Simulation summary

With MACE-MPA-0 (machine-learned potential), we obtain for SrCa4Mg (P4/mmm) a formation energy per atom of -0.02 eV per atom. Calculations on RuCuAl3 (I4mm, no. 107) (strained +6.75% in shear between [110] and [001]) with HSE06 yield a calculated band gap of 0.00 eV. With LDA, we obtain for V3Co4Si (Pmmm, no. 47) an electronic density of states near the Fermi level (within about 0.2 eV) of 1.418 states/eV per atom, a spin polarization around the Fermi energy of 23.29 % and a highest spin magnetic moment among all atomic sites of 1.163 Bohr magnetons. With r2SCAN, we obtain for Sr4O2TeSe (Amm2, no. 38) a formation energy per atom of -2.49 eV per atom. With PBEsol+SOC, we obtain for Hf2MnIr2NiAl2 (P-4m2) an electronic density of states near the Fermi level (within about 0.2 eV) of 0.508 states/eV per atom. With PBEsol, we obtain for Lu3Co2Zn (P4/mmm) an electronic density of states near the Fermi level (within about 0.2 eV) of 0.567 states/eV per atom, a spin polarization around the Fermi energy of 9.58 %, a Hill shear modulus of 52.32 GPa, an E_Hill of 132.5 GPa, a second-order elastic constant C11 of 177.2 GPa and a second-order elastic constant C12 of 51.31 GPa. With LDA, we obtain for C6H13ClN2 (Cmc21) an electron effective mass m* of 1.26 m₀. Calculations on SrHgIn3 (I4mm, no. 107) (in the unit cell of SrCuIn3) with TM yield an electronic density of states near the Fermi level (within about 0.2 eV) of 0.269 states/eV per atom. With r²SCAN+rVV10, we obtain for Ti8Ni (I4/mmm, no. 139) an electronic density of states near the Fermi level (within about 0.2 eV) of 1.637 states/eV per atom. With PBEsol, we obtain for CdGaAlSe2TeS (P1, no. 1) (in the unit cell of MgGaAlSe2TeS) a calculated direct gap E_g,dir of 1.436 eV. Calculations on ScBiSe3 (P21/m, no. 11) with PBEsol (remark: doubtful) yield a mean clamped-ion dielectric constant of 12.02 and a mean long-wavelength refractive index of 3.466. Calculations on Ru2BC3 (Fmm2, no. 42) with LDA yield an electronic density of states near the Fermi level (within about 0.4 eV) of 0.559 states/eV per atom. With r2SCAN, we obtain for BaSrAgP (F-43m) a V/N of 29.1 Å³ per atom. With rVV10, we obtain for Hf4NbS8Te2 (P3m1, no. 156) (remark: without LO-TO splitting) a highest phonon wavenumber at q = 0 (without LO–TO splitting) of 320 cm⁻¹. With SevenNet-0 (machine-learned potential), we obtain for Pd8Cu3 (C2/m) a formation energy per atom of -0.06 eV per atom. Calculations on In7GaSe5S3 (P3m1, no. 156) with rVV10 yield a V/N of 28.9 Å³ per atom.